Computed values

Within DFT-r2SCAN, the C-C pair (C(O)–C(Al)) in α-Al2O3 (No. 167) (charge +3, C1 symmetry, local vibrational mode: the 3rd highest of 4, shared by the defect's C and C) (remark: the structure may be metastable in r2SCAN) is found to have a share of the mode's kinetic energy (on the defect's C with the longer distance to its nearest O) of 0.32, a share of the mode's kinetic energy (on the defect's C with the shorter distance to its nearest O) of 0.28, a share of the mode's kinetic energy (on an O 1.42 Å from the defect's C) of 0.11, a share of the mode's kinetic energy (on an O 1.38 Å from the defect's C) of 0.09, a share of the mode's kinetic energy (on an O 1.48 Å from the defect's C) of 0.07 and a share of the mode's kinetic energy (on an O 1.52 Å from the defect's C) of 0.03.

WCl5 adsorbed on α-cristobalite SiO2(101) with 2.4 OSiMe3 and 2.4 OH per nm² (coverage 0.61 per nm², intact) was studied in r2SCAN+rVV10 (remark: distant slab atoms move, so it may depend on the cell's size; one of several forms of this termination), where its shortest bond from adsorbate W to surface O equals 2.27 Å, its shortest hydrogen bond (O-H···Cl, from the surface's H to the acceptor) equals 2.40 Å and its largest change in W-Cl bond length on adsorption equals 0.042 Å.

Within r2SCAN molecular dynamics, a recoiling Ge atom in SiGe (F-43m) (bonded to 4 Si, 144-atom cell at 0 K, kicked along [-0.2 -1 -0.57], 29° from pointing at a bonded neighbour, on a line that passes 1.2 Å from the Si atom 2.1 Å ahead, one trajectory after a recoil of 22.6 eV) is found to have a potential energy over the perfect crystal's (at 58.34 fs) of 13.16 eV, a potential energy over the perfect crystal's (at 88.66 fs) of 16.11 eV, a potential energy over the perfect crystal's (at 133.68 fs) of 19.60 eV, a potential energy over the perfect crystal's (at 198.27 fs) of 16.95 eV, a potential energy over the perfect crystal's (at 295.5 fs) of 14.26 eV and a potential energy over the perfect crystal's (at 444.08 fs) of 13.53 eV.

Within DFT-r2SCAN, wurtzite ZnO with Ca on 25% of the cation sites ((0001) film at 0% biaxial strain, one quasi-random Zn36Ca12O48 cell) (remark: the same calculation in r2SCAN+rVV10 missed its lab check) is found to have an optical permittivity perpendicular to c of 3.90 and an optical permittivity along c of 3.92.

Edge dislocations with b = 1/2⟨111⟩ in W (No. 229) (Burgers vector 1/2⟨111⟩, line along ⟨112⟩, glide plane (110), dipole array with cores 24 Å apart) was studied in DFT-PBEsol (remark: not checked against measurements), where its lowest change in an atom's Voronoi volume from the bulk (at the core) equals -5.0 %, its highest change in an atom's Voronoi volume from the bulk (at the core) equals 16.7 % and its width holding 25% to 75% of the edge component's slip equals 5.1 Å.

Within ωB97M-V//ωB97X-D3(BJ), gaseous Al(CH2tBu)Cl (name: chloro(neopentyl)aluminium) (remark: not checked against measurements) is found to have an adiabatic electron affinity of 1.64 eV.

Within transition-state theory on ωB97M-V//r2SCAN+rVV10, MoO2Cl2 adsorbed on amorphous HfO2 with 6.7 OH per nm² (1.19 nm² cell) (remark: not checked against measurements; one patch of a glass that a learned potential made) is found to have a Arrhenius activation energy of molecular desorption (250 °C) of 1.76 eV, a log10 of the rate constant of molecular desorption in s⁻¹ (150 °C) of -2.7, a log10 of the rate constant of molecular desorption in s⁻¹ (250 °C) of 1.4, a log10 of the rate constant of molecular desorption in s⁻¹ (350 °C) of 4.1 and a log10 of the rate constant of molecular desorption in s⁻¹ (450 °C) of 6.0.

A Zn atom (bonded to 4 O; 3.91 Å from the defect) at interstitial H (charge -1; as a hydroxyl; nearest metals Ga at 2.4 Å, Ga at 2.5 Å, Zn at 2.8 Å, Ga at 2.9 Å and Ga at 3.1 Å) in glassy InGaZnO4 was studied in HSE06 on r2SCAN geometries (remark: such values missed their lab check; a learned potential made the glass; metals trap two of the electrons, and in HSE06 such forms are almost never as stable as charge +1), where its quadrupole coupling C_Q of ⁶⁷Zn equals 23.6 MHz.

An O atom (bonded to 1 In and 3 Zn; 2.84 Å from the defect) at interstitial H (charge +1; as a hydroxyl; nearest metals Zn at 2.5 Å, Zn at 2.5 Å, In at 2.6 Å, Zn at 2.7 Å and In at 2.7 Å) in a-In–Ga–Zn–O with cation ratio In:Ga:Zn = 1:1:4 was studied in DFT-r2SCAN (remark: not checked against measurements; a learned potential made the glass; includes a lasting rearrangement of the glass; without the cell's charged background, about 0.2 eV higher per unit of positive charge; with the core hole its sign may differ), where its initial-state O 1s binding-energy shift (relative to its element's mean in the defect-free film) equals 0.31 eV and its initial-state O 1s binding-energy shift (relative to the same atom without the defect) equals 0.34 eV.

Within r2SCAN-D4//PBE0-D3(BJ), the gas-phase reaction MoCl2(NH2)3 → MoCl2(NH2)2 + NH2 (remark: not checked against measurements) is found to have a bond dissociation enthalpy at 298 K of 269.8 kJ/mol.

[La(C2H3O2)(H2O)8]2+ (solvent: water) (tricapped trigonal prismatic, singlet, ligand bound by 1 carboxyl O; ligand, in any protonation state: acetate) was studied in ωB97M-V/SMD//B3LYP-D4 with no outer waters, where its HOMO energy equals -10.311 eV, its LUMO energy (may be a diffuse state) equals 0.279 eV, its continuum solvation energy equals -938.6 kJ/mol and its dipole moment (about the center of mass) equals 15.79 D.

Within DFT-r2SCAN, the (22-43)-twin boundary in WC-prototype MoP (remark: not checked against measurements) is found to have a work of separation of 2.71 J/m².